Calculated properties

amorphous SiO2 with 4.1 OH per nm², reaction O-H* + O-As(NMe2)2* → (O)2As(NMe2)* + HNMe2 (later ligand exchange; following O-H* + As(NMe2)3 → O-As(NMe2)2* + HNMe2; the grafted As is bonded to one O of the surface), 1.45 nm² cell by r2SCAN+rVV10 (remark: one patch of a glass that a learned potential made; the saddle covers only part of the step; charges from the smooth valence density) => Bader charge of the reacting O atom at the transition state -1.46 e, Bader charge of the reacting H atom at the transition state 0.46 e, Bader charge of the reacting As atom at the transition state 1.65 e, Bader charge of the reacting N atom at the transition state -1.14 e
a-InGaZnO (In:Ga:Zn = 1:4:1), Zn atom (bonded to 3 O and 1 H; to 4 O without the defect; 1.92 Å from the defect) at an O vacancy holding one H (charge -1; as H on metal; the missing O was bonded to 1 In, 2 Ga and 1 Zn; nearest metals Zn at 2.1 Å, In at 2.2 Å, Ga at 2.2 Å, Ga at 2.8 Å and Zn at 3.1 Å) by HSE06 on r2SCAN geometries (remark: such values missed their lab check; a learned potential made the glass; it may ionize in a larger cell; metals trap two of the electrons, and in HSE06 such forms are almost never as stable as charge +1) => quadrupole coupling C_Q of ⁶⁷Zn 19.2 MHz
reaction Mo((CH3)3CN)2(N(CH3)2)2* + H* → Mo((CH3)3CN)2(N(CH3)2)* + HN(CH3)2* on Si-terminated Mo5Si3(110) by harmonic transition-state theory on rev-vdW-DF2 (remark: this method missed its lab check on barriers; the saddle is only one stage's, and another may be higher; DFT didn't follow the whole path) => log10 of the forward rate constant in s⁻¹ (200 °C, per site at unit coverages) -2.1, log10 of the forward rate constant in s⁻¹ (300 °C, per site at unit coverages) 0.6, log10 of the forward rate constant in s⁻¹ (400 °C, per site at unit coverages) 2.5, log10 of the backward rate constant in s⁻¹ (300 °C, per site at unit coverages) -3.3
bare Al(111) slab, surface Al atom (bonded to 9 Al, and to Cl and Ta of the adsorbate; 0.2 Å above the adsorbate-free surface's top heavy atom) beside intact adsorbed TaCl5, adsorbate coverage of 0.91 per nm² by r2SCAN on r2SCAN+rVV10 geometries => Bader charge of Al (ground state) 0.33 e, Bader charge of Al (with the core hole, counting its charge) -1.11 e
hydroxylated (0001) surface of α-Al2O3 with a bridging OH coverage of 15.3 per nm², ordered monolayer of the aminosilane C15H35NOSi (O-H* + R-SiMe2(NMe2) → O-SiMe2R* + HNMe2, R = 11-hydroxyundecyl), surface density 2.04 molecules per nm², 2 in each cell by r2SCAN+rVV10 on rev-vdW-DF2 geometries (remark: not checked against measurements) => reaction energy per molecule (from the uncoated surface and the gas, negative if favourable) -1.18 eV
reaction in water with reactants SiF2(CH3)(OSiH3) and H3PO4 and products SiF2(CH3)(OP(O)(OH)2) and SiH3(OH), un-ionized molecules at 1 M in pure water, without explicit solvation by r2SCAN-D4/SMD//B3LYP-D4 (remark: checked against only a few measurements) => Gibbs energy of reaction at 25 °C 17.8 kJ/mol
gaseous AlMe2Ph, name: dimethyl(phenyl)aluminium by binary-encounter-Bethe (BEB) theory on G0W0 levels//ωB97X-D3(BJ) (remark: not checked against measurements) => total electron-impact ionization cross section at 10 eV 0.335 Å², total electron-impact ionization cross section at 12 eV 1.57 Å², total electron-impact ionization cross section at 15 eV 4.39 Å², total electron-impact ionization cross section at 20 eV 9.96 Å², total electron-impact ionization cross section at 30 eV 17.6 Å², total electron-impact ionization cross section at 50 eV 23.3 Å²
cleavage of Si2Cl6* into SiCl2SiCl3* and Cl* on CoSi(100) with Co/Si termination and 1.9 preadsorbed EtCp per nm², simulation cell of 1.56 nm² in the surface plane by rev-vdW-DF2 (remark: this method missed its lab check on clean surfaces' barriers; the clean surface's cell may differ in width) => energy of the transition state less that on the clean surface, both relative to the gas 0.23 eV
reaction Ru(acac)2(CO)2(g) + 2 BH3(g) → Ru(s) + 2 BH2OC(CH3)(CHC(CH3)(O))(g) + 1/3 CHCCHCO(g) + 2/3 HCHO(g) + 1/2 O2(g), acac: acetylacetonate by CCSD(T) with measured sublimation enthalpies => reaction enthalpy at 298 K -0.03 eV
tetragonal-phase (P4mm) PbTiO3 (001) capacitor with a SrO-ended SrRuO3(001) lower electrode and an Ag(001) upper electrode, shorted, N = 17 cation planes, TiO2 termination, cubic-perovskite SrRuO3 and fcc Ag strained into registry with the film, abrupt monodomain model, down-polarized, counting from the top interface by r2SCAN+rVV10 (remark: not checked against measurements; the top electrode is strained by up to 5.0%) => density of states at the Fermi level in cation plane 7 5.8e-06 per eV per cation, density of states at the Fermi level in cation plane 8 1.2e-05 per eV per cation, density of states at the Fermi level in cation plane 9 3.5e-05 per eV per cation, density of states at the Fermi level in cation plane 10 0.00011 per eV per cation, density of states at the Fermi level in cation plane 11 0.0040 per eV per cation, density of states at the Fermi level in cation plane 12 0.00094 per eV per cation
bare m-HfO2(-111) surface, N atom (in C2H6N; bonded to 2 C, and to Hf of the surface; N-C 1.47 Å, N-surface Hf 2.14 Å) of the adsorbed product of the step Hf(NMe2)3* → Hf(NMe2)2* + NMe2* (earlier: Hf(NMe2)4 dissociates at its bond to NMe2), adsorbate coverage of 0.76 per nm² by PBEsol ΔSCF on r2SCAN+rVV10 geometries (remark: not checked against measurements; the product may have lower forms) => core-level N 1s binding-energy shift (relative to N bonded to 2 C and Hf in gaseous Hf(NMe2)4) 0.03 eV
reaction Al(N(CH3)2)3* → Al(N(CH3)2)2* + N(CH3)2* on Al/Ni-terminated NiAl(110) precovered with 2.4 Me-amd per nm², 1.64 nm² cell, Me-amd: N,N'-dimethylacetamidinate by optB88-vdW//rev-vdW-DF2 (remark: the same calculation in rev-vdW-DF2 missed its lab check on clean surfaces' barriers; the saddle has no imaginary mode on a rigid slab) => activation barrier from the adsorbed reactant 1.02 eV, energy of the transition state less that on the clean surface, both relative to the gas 1.45 eV
amorphous gallium zinc oxide with an atomic Ga:Zn ratio of 1:5, O atom (bonded to 1 Ga and 3 Zn; to 3 Zn without the defect; 3.88 Å from the defect) at interstitial H (charge -1; as a hydroxyl; nearest metals Zn at 2.3 Å, Zn at 2.4 Å, Zn at 2.5 Å, Ga at 2.5 Å and Zn at 2.7 Å) by DFT (r2SCAN) (remark: such values missed their lab check; a learned potential made the glass; metals trap two of the electrons, and in HSE06 such forms are almost never as stable as charge +1; includes a lasting rearrangement of the glass) => quadrupole coupling C_Q of ¹⁷O -2.03 MHz, field-gradient asymmetry η 0.41
HfSi(210) surface reaction CH3NH* → CH2NH* + H* (Si-terminated slab, cell edges b < c < a) by rev-vdW-DF2 (remark: this method missed its lab check) => activation barrier from the adsorbed reactant 0.90 eV
polar orthorhombic (Pca21) Hf0.5Zr0.5O2 with Mg on 6.25% of the cation sites and Nb on 12.5% of the cation sites, stress-free, one quasi-random Hf13Zr13Nb4Mg2O64 cell, uniform polarization reversal with the polar and spacer layers swapping roles by DFT (r2SCAN) (remark: the same calculation in r2SCAN+rVV10 missed its lab check; real films switch at far lower fields) => intrinsic coercive field from the path's steepest slope (forward) 7.1 MV/cm, intrinsic coercive field from the path's steepest slope (backward) 7.7 MV/cm
TiN(111) surface with every next-layer N site occupied by NH, reaction N-TiCl3* + H → N-TiCl2* + HCl (ligand's removal by a hydrogen atom; following N-H* + TiCl4 → N-TiCl3* + HCl; the grafted Ti is bonded to one N and two NH of the surface), 0.93 nm² slab cell by r2SCAN+rVV10 (remark: not checked against measurements) => adsorption energy before reaction (negative if bound) -0.13 eV, reaction energy (from the separated reactants to the separated products) -1.49 eV, reaction energy (from the separated reactants to the adsorbed products, before desorption) -1.95 eV, desorption energy of the gaseous product 0.46 eV
an extra Mo atom in amorphous WO3, charge +6, mean over cells by HSE06 on r2SCAN geometries (remark: not checked against measurements; a learned potential made the glass; a saddle is unconfirmed; a lower path may be missing; the glass settles at the lowest site, which raises the barrier) => barrier to migrate 10 Å from its lowest site 3.14 eV
rutile SnO2, Zn atom occupying a Sn lattice site paired with a N atom occupying an O lattice site, charge +2, spin 1/2, about C1 symmetry, nucleus: Sn with 6 O at 2.03 to 2.30 Å, 3.34 Å from the atom with the most spin by hybrid DFT (HSE06) => net spin on the atom (in its Voronoi cell) 0.002 electrons, net s spin on the atom (in its PAW sphere) 0.001 electrons, net p spin on the atom (in its PAW sphere) 0.001 electrons, net d spin on the atom (in its PAW sphere) 0.001 electrons
h-BN (P63/mmc), C on B's site next to C on N's site, at the measured lattice, charge +1, spin 1/2, about C2v symmetry, nucleus: N with 1 C at 1.36 Å and 2 B at 1.48 to 1.51 Å, 2.41 Å from the atom with the most spin, mean of 2 alike by hybrid DFT (HSE06) => principal ¹⁴N hyperfine value (smallest in size) -0.73 MHz, principal ¹⁴N hyperfine value (middle in size) -1.23 MHz, principal ¹⁴N hyperfine value (largest in size) 10.8 MHz, core-polarization part of the isotropic ¹⁴N hyperfine coupling -4.04 MHz
wurtzite ZnO, K atom occupying a Zn lattice site, charge 0, spin 1/2, about Cs symmetry, nucleus: K with 5 O at 2.39 to 3.16 Å, part of the defect, 2.39 Å from the atom with the most spin by PBEsol on HSE06 geometries (remark: another electronic state than HSE06's; the isotropic part lacks core polarization) => isotropic ³⁹K hyperfine coupling a -0.81 MHz, axial ³⁹K hyperfine coupling b (A∥ = a + 2b) 1.70 MHz
a free-standing (101) film of 8 cation layers cut from polar orthorhombic (Pca21) Hf0.5Zr0.5O2, polar axis c, Hf and Zr in alternate planes, with 1 × (F⁻ added on the positive face and H⁺ added on the negative face) per 37 Å² cell by one-shot HSE06 on r2SCAN+rVV10 orbitals and geometries (remark: not checked against measurements; the bare film is only metastable) => energy change from the bare film (per pair of charges put on the faces, taking up HF, negative if favorable) -3.283 eV
CoAl(110)/wz-ZnO(0001)/CoAl(110) stack in short circuit, 8 cation planes thick, CsCl-type CoAl strained to fit the film, single domain by PBEsol with a finer k-mesh on r2SCAN+rVV10 geometries (remark: the same calculation in r2SCAN+rVV10 missed its lab check; an interface reacted; carriers spilled into the film in r2SCAN+rVV10, so barriers and fields reflect a pinned band edge, not the interface; includes any change in the interface's bonding) => change in the electron barrier on polarization switching (pointing away from the electrode minus toward it) -0.96 eV
zinc blende ZnS doped with 8.33% Cd on the cation sites, 0 GPa, Zn44Cd4S48 quasirandom supercell, single configuration by HSE06 on r2SCAN+rVV10 geometries (remark: this method missed its lab check) => computed band gap (counting any defect levels) 3.3 eV
low-density amorphous InGaZnO4 (5.24 g/cm³), O atom (neighbours Ga at 1.82 Å (which has 4 O), Ga at 1.85 Å (4 O), Zn at 1.94 Å (4 O)), defect-free quenched configuration #7, spectral broadening 1 eV, measured ZnO peak used as the energy calibration standard by r2SCAN with a full core hole (remark: such values missed their lab check; a learned potential made the glass) => onset of the O K-edge absorption (where the cross-section reaches 0.25 Mb) 532.79 eV, centroid of the O K-edge absorption (over 528 to 548 eV) 538.64 eV, peak energy of the O K-edge absorption (1st of 2 peaks) 535.2 eV, peak energy of the O K-edge absorption (2nd of 2 peaks) 538.3 eV